1. reaction IrCl(CO)₃* → Ir(CO)₃* + Cl* on Si-terminated IrSi(011) (axes b < a < c) precovered with 10.2 H per nm², 1.57 nm² cell: RPBE//rev-vdW-DF2 (remark: the layer rearranges into a higher form than its reference, and a lower one may exist) activation barrier from the adsorbed reactant 0.78 eV, energy of the transition state less that on the clean surface, both relative to the gas 1.32 eV
2. elementary step H₂O* → OH* + H* on EtCp-covered Mo(110) (2.3 EtCp nm⁻²), 1.75 nm² cell: r²SCAN+rVV10//rev-vdW-DF2 (remark: the same calculation in rev-vdW-DF2 missed its lab check on clean surfaces' barriers) activation barrier from the adsorbed reactant 0.21 eV, reverse activation barrier from the separately adsorbed products 1.94 eV
3. CH* → C* + H* on N-precovered Ir(111) (3.9 N atoms/nm²), 1.03 nm² cell: rev-vdW-DF2 (remark: this method missed its lab check on clean surfaces' barriers) activation barrier from the adsorbed reactant 1.28 eV, reverse activation barrier from the separately adsorbed products 0.55 eV, energy of the transition state less that on the clean surface, both relative to the gas 0.62 eV
4. CCCHC(C)O* dissociating to CCCHCC* + O* on Al/Cu-terminated θ-CuAl₂(101): optB88-vdW//rev-vdW-DF2 (remark: the same calculation in rev-vdW-DF2 missed its lab check; the surface itself rearranges; a much lower path may exist) activation barrier from the adsorbed reactant 1.28 eV
5. HfSi(210) surface reaction HfF₃* → HfF₂* + F* (Si-terminated slab, cell edges b < c < a): rev-vdW-DF2 (remark: this method missed its lab check) activation barrier from the adsorbed reactant 1.20 eV
6. reaction Ru(dmbd)(CO)₃* → Ru(CH₃C(CH₂)C(CH₂)CH₂)(CO)₃* + H* on Ru(101̄5) precovered with 5.9 NH per nm², 1.69 nm² cell, dmbd: 2,3-dimethylbutadiene: optB88-vdW//rev-vdW-DF2 (remark: the same calculation in rev-vdW-DF2 missed its lab check on clean surfaces' barriers; the layer rearranges into a higher form than its reference, and a lower one may exist; an adsorbed state may be short-lived; the barrier may be far too high, as the path may not begin at the reactant's lowest pose; the search may have missed a lower arrangement of the layer; further bonds break past the saddle) activation barrier from the adsorbed reactant 0.48 eV
7. the reaction AlHCl* → AlH* + Cl* on Al-terminated NiAl(100): optB88-vdW//rev-vdW-DF2 (remark: the same calculation in rev-vdW-DF2 missed its lab check; an earlier saddle may be higher) activation barrier from the adsorbed reactant 0.24 eV
8. MoSi₂(110) surface step PF₃(a) → PF₂(a) + F(a) (tetragonal phase, Mo/Si-terminated): rev-vdW-DF2 (remark: this method missed its lab check) activation barrier from the adsorbed reactant 0.76 eV, energy of the transition state relative to the gas-phase reactant -0.99 eV
9. elementary step Al(C₂H₅)Cl* → Al(C₂H₅)* + Cl* on D0₂₃-type ZrAl₃(110) with Al termination: RPBE//rev-vdW-DF2 activation barrier from the adsorbed reactant 0.10 eV
10. reaction Hf(NH3)CpCl* → Hf(NH3)(Cp)* + Cl* on Hf/N-terminated HfN(100): optB88-vdW//rev-vdW-DF2 (remark: the same calculation in rev-vdW-DF2 missed its lab check) activation barrier from the adsorbed reactant 0.47 eV
11. the reaction HCl* → Cl* + H* on Si-terminated tetragonal WSi2(112) precovered with 7.2 N per nm², 1.24 nm² cell: RPBE//rev-vdW-DF2 (remark: the surface itself rearranges; an adsorbed state may be short-lived; the saddle has no imaginary mode on a rigid slab) activation barrier from the adsorbed reactant 0.25 eV
12. reaction cyclo[C(CC)CCCHCH]* → CHCHC(CC)CC* on Al/Ru-terminated RuAl(110): r²SCAN+rVV10//rev-vdW-DF2 (remark: the same calculation in rev-vdW-DF2 missed its lab check; the slab's lower magnetic state isn't used) activation barrier from the adsorbed reactant 1.65 eV